Simulation summary

[PBE] Au-Pd-Sn compound Au3Pd3Sn2 in Pm: mean distance from the Pd site to its 11 nearest neighbours = 2.936 Å